Simulation summary

Mg2Pd8Sb [C2/m, #12] was studied in r²SCAN, where its Pd 4d PDOS per atom integrated over occupied states equals 9.5, its normalized first moment of the occupied Pd 4d projected density of states about E_F equals -2.74 eV, its Sb 5s PDOS per atom integrated over occupied states equals 1.6, its normalized first moment of the occupied Sb 5s projected density of states about E_F equals -10.23 eV, its Sb 5p PDOS per atom integrated over occupied states equals 3.2 and its normalized first moment of the occupied Sb 5p projected density of states about E_F equals -4.66 eV.

Within r²SCAN+rVV10 shifted to the HSE06 gap, Rb2MnSiS4 [Fddd, #70] is found to have a direct absorption onset at α = 1 μm⁻¹ of 4.14 eV, a computed absorption threshold measured from the band-gap energy of 0.09 eV, a direct absorption onset at α = 10 μm⁻¹ of 4.98 eV, a coefficient of direct absorption for 589 nm light of 0.00 per μm and an ideal solar cell efficiency for a 0.5 μm thick absorber with direct absorption only of 0.0 %.

FeNi9Ga2 [P4/mmm, #123] was studied in r²SCAN with spin–orbit coupling, where its spin contribution to the magnetization equals 0.65 T.

Within r²SCAN+U, CeWO4Br [Pc, #7] is found to have a nearest-neighbour W–O distance of 1.76 angstrom, a nearest-neighbour Ce–O distance of 2.46 angstrom and a nearest-neighbour Ce–Br distance of 3.11 angstrom.